Calculated properties

We ran r2SCAN+rVV10 on amorphous (In₂O₃)₀.₄₃₉(SiO₂)₀.₂₈₈(MgO)₀.₂₇₃ (remark: a learned potential made the glass; this method failed its lab check; its conductivities tend to be low) and found that its kAF (T = 100 K) is 0.389 W/mK, its kAF (T = 150 K) is 0.516 W/mK, its kAF (T = 200 K) is 0.603 W/mK, its kAF (T = 250 K) is 0.663 W/mK, its kAF (T = 400 K) is 0.756 W/mK and its kAF (T = 500 K) is 0.784 W/mK.
When amorphous (HfO₂)₀.₆₀₆(Al₂O₃)₀.₁₄₃(ZrO₂)₀.₂₅₁ is calculated with r2SCAN+rVV10 (remark: a learned potential made the glass; this method failed its lab check; its conductivities tend to be low), the kAF (T = 100 K) is 0.401 W/mK, the kAF (T = 150 K) is 0.580 W/mK, the kAF (T = 200 K) is 0.718 W/mK, the kAF (T = 250 K) is 0.821 W/mK, the kAF (T = 400 K) is 0.991 W/mK and the kAF (T = 500 K) is 1.04 W/mK.
When amorphous (TiO₂)₀.₇₇₃(Al₂O₃)₀.₁₄₇(La₂O₃)₀.₀₈ is calculated with r2SCAN+rVV10 (remark: a learned potential made the glass; this method failed its lab check; its conductivities tend to be low), the kAF (T = 100 K) is 0.467 W/mK, the kAF (T = 150 K) is 0.704 W/mK, the kAF (T = 200 K) is 0.881 W/mK, the kAF (T = 250 K) is 1.01 W/mK, the kAF (T = 400 K) is 1.22 W/mK and the kAF (T = 500 K) is 1.29 W/mK.
When amorphous Al86Hf7Si7 oxide is calculated with r2SCAN+rVV10 (remark: a learned potential made the glass; this method failed its lab check; its conductivities tend to be low), the kAF (T = 100 K) is 0.490 W/mK, the kAF (T = 150 K) is 0.795 W/mK, the kAF (T = 200 K) is 1.04 W/mK, the kAF (T = 250 K) is 1.22 W/mK, the kAF (T = 400 K) is 1.52 W/mK and the kAF (T = 500 K) is 1.62 W/mK.
We ran r2SCAN+rVV10 on amorphous Si₀.₄Al₀.₃₁Hf₀.₂₉O₀.₉₄N₀.₆ (remark: a learned potential made the glass; this method failed its lab check; its conductivities tend to be low) and found that its kAF (T = 600 K) is 1.08 W/mK.
When amorphous Si75Ca25 oxide is calculated with r2SCAN+rVV10 (remark: a learned potential made the glass; this method failed its lab check; its conductivities tend to be low), the kAF (T = 100 K) is 0.433 W/mK, the kAF (T = 150 K) is 0.593 W/mK, the kAF (T = 200 K) is 0.701 W/mK, the kAF (T = 250 K) is 0.778 W/mK, the kAF (T = 400 K) is 0.915 W/mK and the kAF (T = 500 K) is 0.964 W/mK.
When amorphous Si84Ti16 oxide is calculated with r2SCAN+rVV10 (remark: a learned potential made the glass; this method failed its lab check; its conductivities tend to be low), the kAF (T = 100 K) is 0.486 W/mK, the kAF (T = 150 K) is 0.659 W/mK, the kAF (T = 200 K) is 0.777 W/mK, the kAF (T = 250 K) is 0.861 W/mK, the kAF (T = 400 K) is 1.01 W/mK and the kAF (T = 500 K) is 1.07 W/mK.
We ran r2SCAN+rVV10 on amorphous Ta75Ba13Ge12 oxide (remark: a learned potential made the glass; this method failed its lab check; its conductivities tend to be low) and found that its kAF (T = 100 K) is 0.327 W/mK, its kAF (T = 150 K) is 0.430 W/mK, its kAF (T = 200 K) is 0.504 W/mK, its kAF (T = 250 K) is 0.558 W/mK, its kAF (T = 400 K) is 0.651 W/mK and its kAF (T = 500 K) is 0.682 W/mK.
We ran r2SCAN+rVV10 on amorphous Al66Mg22Zr12 oxide (remark: a learned potential made the glass; this method failed its lab check; its conductivities tend to be low) and found that its kAF (T = 600 K) is 1.60 W/mK.
We ran r2SCAN+rVV10 on amorphous (HfO₂)₀.₇₈(Al₂O₃)₀.₂₂ (remark: a learned potential made the glass; this method failed its lab check; its conductivities tend to be low) and found that its kAF (T = 600 K) is 1.05 W/mK.
We ran r2SCAN+rVV10 on amorphous (SiO₂)₀.₅₇₉(MgO)₀.₃₂₈(Al₂O₃)₀.₀₉₃ (remark: a learned potential made the glass; this method failed its lab check; its conductivities tend to be low) and found that its kAF (T = 600 K) is 1.24 W/mK.
When amorphous Si₀.₉₅Al₀.₀₅O₀.₂₁N₁.₁₈ is calculated with r2SCAN+rVV10 (remark: a learned potential made the glass; this method failed its lab check; its conductivities tend to be low), the kAF (T = 100 K) is 0.491 W/mK, the kAF (T = 150 K) is 0.802 W/mK, the kAF (T = 200 K) is 1.04 W/mK, the kAF (T = 250 K) is 1.23 W/mK, the kAF (T = 400 K) is 1.55 W/mK and the kAF (T = 500 K) is 1.66 W/mK.
When amorphous Ge₄₄Sb₁₄Te₁₃Se₂₉ (at.%) is calculated with r2SCAN+rVV10 (remark: a learned potential made the glass; this method failed its lab check; its conductivities tend to be low), the kAF (T = 600 K) is 0.183 W/mK.
When amorphous La53Hf47 oxide is calculated with r2SCAN+rVV10 (remark: a learned potential made the glass; this method failed its lab check; its conductivities tend to be low), the kAF (T = 600 K) is 0.814 W/mK.
When amorphous (Nb₂O₅)₀.₄(HfO₂)₀.₄(La₂O₃)₀.₂ is calculated with r2SCAN+rVV10 (remark: a learned potential made the glass; this method failed its lab check; its conductivities tend to be low), the kAF (T = 600 K) is 0.846 W/mK.
We ran r2SCAN+rVV10 on amorphous ZnO–In₂O₃–SnO₂ (62.5 mol% ZnO, 25 mol% In₂O₃, 12.5 mol% SnO₂) (remark: a learned potential made the glass; this method failed its lab check; its conductivities tend to be low) and found that its kAF (T = 600 K) is 0.861 W/mK.